DFT results

Formula & Case & Theory & Enthalpy relative to the Pm-3m structure [meV/atom] \\
\hline
orthorhombic perovskite BaTiO₃ & 4 GPa & revPBE & -9.21 \\